## Ca5O6V (C2/m), [010] axis strained uniaxially by -1%
PBEsol results
remark: not the ground state
volume: 12.6 Å³/atom